First-principles data

formula; symmetry; system; theory; remark; result
amorphous InGaZnO4 (cooled at 3 K/ps); -; "In atom (bonded to 6 O; 3.63 Å from the defect) at an O vacancy holding two H (charge 0; as two H on metals; the missing O was bonded to 1 In, 1 Ga and 2 Zn; nearest metals Ga at 1.9 Å, Zn at 2.2 Å, In at 2.4 Å, Zn at 2.5 Å and Ga at 3.5 Å)"; LAK on r2SCAN geometries; "such values missed their lab check, which had only other elements; a learned potential made the glass"; quadrupole coupling C_Q of ¹¹⁵In -150 MHz
additional O atom in a-Ta50N32O18; -; mean over cells, most stable site half filled in equilibrium with ideal triplet O2 gas; PBEsol on rescaled r2SCAN geometries; "not checked against measurements; a learned potential made the glass"; "log10 of the gas pressure in bar (25 °C) -130.1; log10 of the gas pressure in bar (100 °C) -102.0; log10 of the gas pressure in bar (400 °C) -52.3"
bare W(110) as against amorphous SiO2 with 4.1 × 10¹⁴ OH/cm²; -; "initial uptake of (cyclopentadienyl)trimethoxohafnium after the inhibitor (dimethylamino)trimethylsilane (100 Pa; a full layer wherever it stays), precursor gas at 10 Pa"; transition-state theory on optB88-vdW//r2SCAN+rVV10 (no better than guessing on published processes); "r2SCAN+rVV10 missed its lab check on sticking probabilities; first steps on ideal surfaces, not a film's selectivity; one patch of a glass that a learned potential made; the slab has a lower form; this approach missed its lab check on selectivity; uptake on SiO2 is rough; uptake on W(110) is rough"; "log10 of the uptake rate on W(110) over that on SiO2 (150 °C) 5.7; log10 of the uptake rate on W(110) over that on SiO2 (250 °C) 4.6"
fluorinated α-phase Al2O3(0001) with 15.3 F per square nanometre; -; reaction Al* + F* + Hhfac(g) → Al(hfac)* + HF(g) at a top Al atom (originally bonded to 3 O and 3 F), 1.37 nm² supercell; ωB97M-V//r2SCAN+rVV10; "not checked against measurements; a state may be metastable"; reaction energy of the ligand's uptake 1.39 eV
transformation of surface-bound Ti(NH3)I into surface-bound Ti(NH2)(HI) on the nitrogen/titanium-terminated (100) face of TiN; -; -; harmonic transition-state theory on r2SCAN+rVV10//rev-vdW-DF2; "the same calculation in rev-vdW-DF2 missed its lab check on barriers; the barrier may be too low, as DFT didn't follow the whole path"; "log10 of the forward rate constant in s⁻¹ (200 °C) -11.5; log10 of the forward rate constant in s⁻¹ (300 °C) -7.1; log10 of the forward rate constant in s⁻¹ (400 °C) -4.0; log10 of the backward rate constant in s⁻¹ (300 °C) 4.0"
tungsten silicide; I4/mmm; neutral Va_W defect, reference state for the removed atom: pure W; RPBE on rescaled r2SCAN geometries; "not checked against measurements; vacancy energies converge slowly with the cell's size in this crystal"; formation energy 2.85 eV
ceria (cerium(IV) oxide); Fm-3m; Na_Ce defect; DD-RSH-CAM; -; "distance from the Na atom to its nearest neighbour, O (charge +1) 2.17 Å; displacement of the Na atom from the lattice site (charge +1) 0.56 Å; distance from the Na atom to its nearest neighbour, O (charge 0) 2.26 Å; displacement of the Na atom from the lattice site (charge 0) 0.37 Å; distance from the Na atom to its nearest neighbour, O (charge -3) 2.53 Å; displacement of the Na atom from the lattice site (charge -3) 0.00 Å"
Pd; Fm-3m; twin lamella three spacings thick on (111), both faces together; PBEsol on r2SCAN geometries; not checked against measurements; fault energy 160 mJ/m²
pair of neutral Na and I atoms in vacuum; -; lowest state found, referenced to the free atoms; scalar-relativistic Hartree-Fock; not checked against measurements; "interaction energy (1.1 Å apart) 67.40 eV; interaction energy (1.2 Å apart) 45.59 eV; interaction energy (1.3 Å apart) 31.72 eV; interaction energy (1.4 Å apart) 22.45 eV; interaction energy (1.5 Å apart) 15.90 eV; interaction energy (1.6 Å apart) 11.04 eV"
gas-phase dissociative electron attachment e⁻ + B(tBu)Cl2 → B(tBu)Cl + Cl⁻; -; -; B2GP-PLYP-D3(BJ)//ωB97X-D3(BJ); not checked against measurements; thermochemical threshold energy at 0 K 1.64 eV
ZrSi2-type hafnium disilicide; -; -; rev-vdW-DF2; -; "highest phonon frequency, without LO-TO splitting 432 cm-1; zero-point energy 0.044 eV/atom; vibrational entropy at 298 K per mole of formula units 77.1 J/(mol K)"
one Nb atom on free-standing monolayer h-BN with a six-atom hole (one ring) whose 6 rim atoms each carry one H; -; at its deepest site; r2SCAN+rVV10; -; shortest Nb-N distance 2.31 Å
gaseous MoOF2; -; -; ωB97M(2)//PBE0-D3(BJ); -; energy of the broken-symmetry singlet relative to the triplet 26.2 kJ/mol
anatase TiO2 with 1 Al for Ti and 1 interstitial H in 16 formula units; -; lowest arrangement found, stress-free, space group P1, the ideal anatase cell's axes a ≤ b, single domain at 0 K and fixed strain; r2SCAN+rVV10 with PBEsol's Born charges and ε∞; this method missed its lab check; "permittivity between fields of ±1 MV/cm (along b) 51.5; polarization induced by 1 MV/cm (along b, in the stiffer sense) 4.47 μC/cm²; energy density stored at 1 MV/cm (along b, in the stiffer sense) 2.23 J/cm³; polarization induced by 1 MV/cm (along b, in the softer sense) 4.48 μC/cm²; energy density stored at 1 MV/cm (along b, in the softer sense) 2.23 J/cm³"
the reaction cyclo[C(CH2CH3)CH2CH2CH2CH]* → cyclo[C(CH2CH3)CH2CH2CHCH]* + H* on Al-terminated RuAl(100); -; -; rev-vdW-DF2; this method missed its lab check; "activation barrier from the adsorbed reactant 0.90 eV; energy of the transition state relative to the gas-phase reactant -0.09 eV"
reaction Ir(acac)3* + O* → Ir(acac)2* + CH3C(O)2CHC(CH3)O* on Ir(111); -; acac: acetylacetonate; optB88-vdW//rev-vdW-DF2; this method puts whole depositions too far uphill; reaction energy (each species adsorbed separately) -0.85 eV